Calculated properties

According to r²SCAN, Pt5ZnAs in P4/mmm, No. 123 has an attenuation length at a wavelength of 30.4 nm from time-dependent DFT of 11.3 nm, an attenuation length at a wavelength of 58.4 nm from time-dependent DFT of 5.9 nm, a TDDFT reflectance at 30.4 nm of 2.02 % and a TDDFT reflectance at 58.4 nm of 17.0 %. According to r²SCAN, Hf4CN3 in R-3m, No. 166 has an attenuation length at a wavelength of 30.4 nm from time-dependent DFT of 6.2 nm, an attenuation length at a wavelength of 58.4 nm from time-dependent DFT of 6.7 nm, a TDDFT reflectance at 30.4 nm of 3.92 % and a TDDFT reflectance at 58.4 nm of 20.7 %. At the r²SCAN level, strontium-intercalated graphite (SrC6) shows an attenuation length at a wavelength of 30.4 nm from time-dependent DFT of 28.1 nm, an attenuation length at a wavelength of 58.4 nm from time-dependent DFT of 7.5 nm, a TDDFT reflectance at 30.4 nm of 1.77 % and a TDDFT reflectance at 58.4 nm of 12.5 %. According to r²SCAN, EuRu2CP in Cmcm, No. 63 has an attenuation length at a wavelength of 30.4 nm from time-dependent DFT of 18.8 nm, an attenuation length at a wavelength of 58.4 nm from time-dependent DFT of 9.2 nm, a TDDFT reflectance at 30.4 nm of 1.37 % and a TDDFT reflectance at 58.4 nm of 10.4 %. At the r²SCAN level, orthorhombic CaVO3 in Pnma shows an attenuation length at a wavelength of 30.4 nm from time-dependent DFT of 13.1 nm, an attenuation length at a wavelength of 58.4 nm from time-dependent DFT of 6.8 nm, a TDDFT reflectance at 30.4 nm of 1.86 % and a TDDFT reflectance at 58.4 nm of 9.6 %. At the r²SCAN level, Cd5Al2Te8 in I-4m2 shows an attenuation length at a wavelength of 30.4 nm from time-dependent DFT of 38.6 nm, an attenuation length at a wavelength of 58.4 nm from time-dependent DFT of 35.7 nm, a TDDFT reflectance at 30.4 nm of 0.10 % and a TDDFT reflectance at 58.4 nm of 1.54 %. According to r²SCAN, ErAuAl4Ge2 in R-3m has an attenuation length at a wavelength of 30.4 nm from time-dependent DFT of 23.1 nm, an attenuation length at a wavelength of 58.4 nm from time-dependent DFT of 46.6 nm, a TDDFT reflectance at 30.4 nm of 0.49 % and a TDDFT reflectance at 58.4 nm of 2.4 %. According to r²SCAN, ZnAl8 in I4/mmm, No. 139 has an attenuation length at a wavelength of 30.4 nm from time-dependent DFT of 146.9 nm, an attenuation length at a wavelength of 58.4 nm from time-dependent DFT of 127.1 nm, a TDDFT reflectance at 30.4 nm of 0.13 % and a TDDFT reflectance at 58.4 nm of 3.4 %. At the r²SCAN level, BaFeF4 in Cmc21 shows an attenuation length at a wavelength of 30.4 nm from time-dependent DFT of 17.1 nm, an attenuation length at a wavelength of 58.4 nm from time-dependent DFT of 6.8 nm, a TDDFT reflectance at 30.4 nm of 0.95 % and a TDDFT reflectance at 58.4 nm of 9.7 %. According to r²SCAN, Gd7Ir2Se2 in Imm2, No. 44 has an attenuation length at a wavelength of 30.4 nm from time-dependent DFT of 17.2 nm, an attenuation length at a wavelength of 58.4 nm from time-dependent DFT of 18.3 nm, a TDDFT reflectance at 30.4 nm of 1.3 % and a TDDFT reflectance at 58.4 nm of 1.58 %. At the r²SCAN level, TiMoN2 in P63/mmc, No. 194 shows an attenuation length at a wavelength of 30.4 nm from time-dependent DFT of 9.7 nm, an attenuation length at a wavelength of 58.4 nm from time-dependent DFT of 4.9 nm, a TDDFT reflectance at 30.4 nm of 1.59 % and a TDDFT reflectance at 58.4 nm of 26.3 %. According to r²SCAN, Ti3Au4 in I4/mmm has an attenuation length at a wavelength of 30.4 nm from time-dependent DFT of 6.6 nm, an attenuation length at a wavelength of 58.4 nm from time-dependent DFT of 7.8 nm, a TDDFT reflectance at 30.4 nm of 3.4 % and a TDDFT reflectance at 58.4 nm of 9.3 %.